We ran r²SCAN+rVV10 on a surface Ge atom (bonded to 3 Ge, and to Al of the adsorbate; 0.2 Å below the adsorbate-free surface's top heavy atom) beside the adsorbed product of the step AlMe2(OiPr) → AlMe(OiPr)* + Me* on bare (100)-oriented germanium surface with asymmetric dimers in a primitive (2×2) pattern (0.78 nm⁻² coverage) (remark: the product may have lower forms) and found that its shortest Ge-Ge bond distance is 2.48 Å, its largest bonded Ge–Ge distance is 2.61 Å and its Ge(surface)-Al(adsorbate) bond distance is 2.43 Å.